We ran LDA on Hf4ZrCN4 [R3m] (+2.4% uniaxial strain along [1-100]) and found that its mean density of states in a window of roughly ±0.2 eV centred on EF is 0.303 states/eV per atom. We ran rev-vdW-DF2 on NbPI [P-6m2] and found that its mean density of states in a window of roughly ±0.2 eV centred on EF is 0.922 states/eV per atom. When B1 InN is calculated with WC+SOC (remark: doubtful), the mean density of states in a window of roughly ±0.2 eV centred on EF is 0.022 states/eV per atom. We ran PW91 on VRuSi [F-43m, no. 216] and found that its mean density of states in a window of roughly ±0.2 eV centred on EF is 1.492 states/eV per atom and its Fermi velocity averaged over the Fermi surface is 2.298 10⁵ m/s. We ran LDA on CuCd4As3 [P-6m2, no. 187] and found that its mean density of states in a window of roughly ±0.2 eV centred on EF is 0.336 states/eV per atom. When Ti4O5 [I4/m] (at 12 GPa) is calculated with PBE, the mean density of states in a window of roughly ±0.2 eV centred on EF is 0.418 states/eV per atom. We ran revPBE on RuCoPtNi [Pmmm, no. 47] and found that its mean density of states in a window of roughly ±0.2 eV centred on EF is 1.526 states/eV per atom, its Fermi velocity averaged over the Fermi surface is 2.791 10⁵ m/s, its spin polarization ratio near the Fermi energy is -5.97 % and its largest on-site spin moment is 1.478 μB. We ran PW91 on In2AlAsBi2 [P3m1, no. 156] (at 2 GPa) and found that its mean density of states in a window of roughly ±0.2 eV centred on EF is 0.065 states/eV per atom.